MgSn2CdS4 (Cmmm), at 8 GPa by PBE → density of electronic states g(E) within roughly 0.2 eV on either side of the Fermi level 0.160 states/eV per atom
iridium oxide (#225), on the lattice of HfO2 by revPBE → density of electronic states g(E) within roughly 0.2 eV on either side of the Fermi level 0.471 states/eV per atom, avg. Fermi velocity v_F 4.656 10⁵ m/s, largest single-site spin moment (m_max) 0.000 μ_B